DFT results

mBEEF gives Ag4 Pt5 (#139) a density of states within about 0.4 eV of the Fermi level of 0.827 states/eV per atom.
r2SCAN+SOC predicts that Al2 Ta1 Ti1 (#123) has a density of states within about 0.4 eV of the Fermi level of 0.561 states/eV per atom.
OFR2 predicts that P substituting for Se (6-fold site) in Ba3MgY3Se8 (R-3m) (1 in 16) has a density of states within about 0.4 eV of the Fermi level of 0.170 states/eV per atom.
HSE06 gives a neutral Hf vacancy (VHf) (next to 6 Hf, 4 Ni and 5 Si) in Hf3 Ni1 Pd1 Si3 (#38) (supercell of 48 atoms) a density of states within about 0.4 eV of the Fermi level of 0.314 states/eV per atom.
HISS gives Cu on the Pd site (CuPd) in Pd1 Ru3 Sc4 (#123) (site fraction 1/4) a density of states within about 0.4 eV of the Fermi level of 0.377 states/eV per atom.
r2SCAN gives Al4 La1 Sc1 (#51) a density of states within about 0.4 eV of the Fermi level of 0.513 states/eV per atom.
HSE06 gives Pb on the Mg site (PbMg) in In1 La1 Mg2 Si1 (#107) (site fraction 1/10) a density of states within about 0.4 eV of the Fermi level of 0.383 states/eV per atom.
WC predicts that Hg on the In site (HgIn) (12-fold site) in Au2 In2 Sn3 (#107) (site fraction 1/10) has a density of states within about 0.4 eV of the Fermi level of 0.393 states/eV per atom.